At the rev-vdW-DF2 level, Pr4O3I4 (Pmm2, No. 25) shows a volume of 27.6 Å³ per atom.